DFT results

a-InGaZnO4 model prepared by cooling at 270 K/ps, O atom (bonded to 2 In and 1 Zn; 2.67 Å from the defect) at interstitial H (charge -1; as H on metal; nearest metals Zn at 1.7 Å, In at 1.8 Å, Ga at 3.0 Å, Zn at 3.0 Å and Ga at 3.5 Å)
functional: HSE06 on r²SCAN geometries
remark: such values missed their lab check; a learned potential made the glass; usually not the lowest form at this charge
quadrupole coupling C_Q of ¹⁷O: 5.60 MHz